Crystal & Symmetry & Case & Theory & Remark & Result \\
\hline
MgZnO$_2$ (Pmc2₁) containing 6.6×10²⁰ cm⁻³ Ce dopants on Mg sites (Ce occupancy of 3.12% of the Mg sites) & - & chemically ordered alloy, periodic neutral impurities, r2SCAN lattice of the undoped host, spin-orbit coupling neglected & DFT-r2SCAN & not checked against measurements & mean energy of the minority-spin Ce f level in the conduction band (above the valence band edge) 5.19 eV; bottom of the minority-spin Ce f level in the conduction band (above the valence band edge) 4.53 eV; top of the minority-spin Ce f level in the conduction band (above the valence band edge) 6.16 eV; filling of the minority-spin Ce f level in the conduction band 0.0 %; share on Ce of the minority-spin Ce f level in the conduction band 78 % \\
bare a-Al$_2$O$_3$ surface & - & C atom (bonded to 3 H and Si; one of 3 alike) of intact adsorbed SiMe3Cl, θ = 0.90 nm⁻² & PBEsol ΔSCF on r2SCAN+rVV10 geometries & its lab check passed, but had no case like this; one small patch, and a learned potential made the glass; at best metastable, as a reacted form is lower & BE(C 1s) relative to E$_{vac}$ of the surface prior to adsorption (single-line experimental calibration) 290.32 eV \\
amorphous oxide with a metal composition of In:Ga:Zn = 1:1:4 & - & Ga atom (bonded to 4 O; 3.80 Å from the defect) at an O vacancy holding one H (charge -1; as H on metal; the missing O was bonded to 1 In and 2 Zn; nearest metals Zn at 1.6 Å, Zn at 1.8 Å, In at 1.8 Å, In at 2.8 Å and Zn at 2.8 Å) & DFT-r2SCAN & not checked against measurements; a learned potential made the glass; metals trap two of the electrons, and in HSE06 such forms are almost never as stable as charge +1; without the cell's charged background, about 0.2 eV higher per unit of positive charge; with the core hole its sign may differ & initial-state Ga 1s core-level binding energy shift relative to the Ga average in the defect-free film 0.11 eV; initial-state Ga 1s core-level binding energy shift relative to the same atom in the defect-free structure 0.07 eV \\
the gas-phase dissociative ionization e⁻ + IrCp(CO)(thf) → IrCp(thf)⁺ + CO + 2 e⁻ & - & thf: tetrahydrofuran & ωB97M-V//ωB97X-D3(BJ) & not checked against measurements & E$_{th}$ (thermochemical, 0 K) 8.00 eV \\
HZO (HfZrO$_4$) & Pc, #7 & La incorporated on the Zr sublattice neighboring Ta incorporated on the Hf sublattice, polar orthorhombic phase, Hf and Zr in alternate (001) planes, charge -1, spin 1/2, about C1 symmetry, nucleus: O with 1 Hf at 2.07 Å, 2 Zr at 2.19 to 2.20 Å and 1 Ta at 2.30 Å, 2.3 Å from the atom with the most spin & r2SCAN on HSE06 geometries & in a test radical the isotropic part was over 25% off the all-electron value & ¹⁷O A$_{iso}$ -2.93 MHz; A$_{dip}$(¹⁷O) (A∥ = A$_{iso}$ + 2A_dip) -3.18 MHz \\
tetragonal Al$_3$Hf & I4/mmm, #139 & free-standing (101) slab, 1.16 nm thick,, D0_22, 13-layer slab, both surfaces Al-terminated, cleavage plane 0.90 Å above the next Al plane & DFT-r2SCAN & partly reconstructed from the ideal cut & separation of atomic planes 1 and 2 from the top after relaxation 0.812 Å; separation of atomic planes 2 and 3 from the top after relaxation 0.731 Å; separation of atomic planes 3 and 4 from the top after relaxation 1.049 Å \\
SiO$_2$(101) (α-cristobalite, 4.9 single silanols/nm²) & - & band of the symmetric Hf-N stretch of N bonded to two C and Hf (mixed with the rock of CH3 bonded to N; symmetric N-C stretch of CH3 bonded to N; one mode per cell) at the reacting site after the step La-O-H* + Hf(NMe2)4 → La-O-Hf(NMe2)3* + HNMe2 (earlier: LaCp3 binds at O-H and loses Cp as CpH, then H2O replaces the grafted group's Cp with OH, releasing CpH (twice)), simulation cell of 1.6 nm² & rev-vdW-DF2 & not checked against measurements; other bonds also changed, which the equation doesn't show; the product may have lower forms & out-of-plane IR intensity per cell 0.7 km/mol \\
dissociation of adsorbed CH$_3$CH$_2$OH into adsorbed CH$_3$CHOH and H on O-precovered Mo(110) (10.7 O atoms per nm²) & - & A = 1.12 nm² & rev-vdW-DF2 & the layer has a lower arrangement that the search missed & length of the breaking C-H bond in the transition state 1.65 Å; transition-state imaginary-mode wavenumber with immobile slab atoms, sign dropped 812 cm⁻¹; net adsorbate charge at the transition state from Bader analysis -0.25 e; zero-point energy contribution to the forward activation barrier -0.17 eV \\